First-principles data

crystal; space group; case; functional; remark; result
B2NP; I-42d, no. 122; +1% uniaxial strain along [100]; vdW-DF-cx; -; cell volume per atom 8.7 Å3/atom
BaIrNiAu; R3m; on the lattice of BaIrNiCu; DFT-LDA; -; "DOS within ~0.2 eV of E_F 0.640 states/eV per atom; average band velocity magnitude at E_F 2.930 10⁵ m/s"
GeNbRh; F-43m, no. 216; +0.5% uniaxial strain along [110]; MS0; -; cell volume per atom 17.3 Å3/atom
Au2CsH6Rb; I-4m2, no. 119; -; r²SCAN+D3(BJ); -; "mean electronic dielectric constant ε_∞ 4.440; static refractive index n(0) averaged over directions 2.107; birefringence (n_e − n_o) -0.161"
O4PbZr; I-4m2, no. 119; -; SCAN0; -; theoretical band-gap energy 3.60 eV
dimanganese nitride; P6_3/mmc, no. 194; +1.2% biaxial strain in the (0001) plane; DFT (PBEsol); -; "DOS within ~0.2 eV of E_F 0.833 states/eV per atom; elastic strain energy 4.805 meV/atom; mean in-plane stress (negative in compression) 7.717 GPa"
Sc2SeS; R-3m; -; PET-OMat-S (machine-learned potential); without LO-TO splitting; highest-frequency Γ mode without LO–TO splitting 337 1/cm
CaLaCuGa; F-43m; -; rSCAN; -; "DOS within ~0.2 eV of E_F 0.641 states/eV per atom; average band velocity magnitude at E_F 4.555 10⁵ m/s"